r2SCAN on HSE06 geometries run on rutile TiO2, Cr replacing Ti, charge -1, spin 3/2, about D2h symmetry, nucleus: Ti with 6 O at 1.93 to 2.02 Å, 3.54 Å from the atom with the most spin, mean of 4 alike (remark: not checked against measurements) finished: e²qQ/h of ⁴⁷Ti = -14.9 MHz